Calculated properties

H-terminated Si(100)-(2×1) (one H per dimer atom), surface Si atom (bonded to H and 2 Si, and to S of the adsorbate; 0.1 Å above the adsorbate-free surface's top heavy atom) beside reacted SO2 (inserted into a surface Si-Si bond), adsorbed at a surface density of 0.85 × 10¹⁴ per cm²
functional: r²SCAN+rVV10
remark: other products may be lower
bond distance R(Si–H): 1.49 angstrom
min. Si-Si bond distance: 2.34 angstrom
longest Si–Si bond: 2.35 angstrom
substrate–adsorbate bond distance d(Si–S): 2.29 angstrom